crystal	space group	theory	lowest Γ-point phonon frequency excluding acoustic modes (imaginary reported as negative) [cm-1]
tetragonal Au3Ge	I4/mmm	r2SCAN	30.46